Computed values

r2SCAN meta-GGA predicts that an ordered alloy formed by replacing 1 out of every 8 As atoms with P in GaAs (gallium(III) arsenide) [F4̄3m, no. 216] (electrically neutral F4̄3m cell of Ga₈As₇P, tensile test along [111], fully relaxed apart from the imposed strain) has a separation of the gallium–phosphorus neighbours most extended by the load at 12.5% applied tensile strain of 2.692 Å, a separation of the gallium–phosphorus neighbours most extended by the load at 15% applied tensile strain of 2.806 Å and a separation of the gallium–phosphorus neighbours most extended by the load at 17.5% applied tensile strain of 2.935 Å.

r2SCAN meta-GGA predicts that GaP (gallium(III) phosphide) [F4̄3m, no. 216] ([100] tensile deformation with full transverse and shear relaxation) has a separation of the gallium–phosphorus neighbours most extended by the load at 27.5% applied tensile strain of 2.536 Å, a separation of the gallium–phosphorus neighbours most extended by the load at 30% applied tensile strain of 2.556 Å, a separation of the gallium–phosphorus neighbours most extended by the load at 32.5% applied tensile strain of 2.575 Å, a separation of the gallium–phosphorus neighbours most extended by the load at 35% applied tensile strain of 2.593 Å and a separation of the gallium–phosphorus neighbours most extended by the load at 37.5% applied tensile strain of 2.608 Å.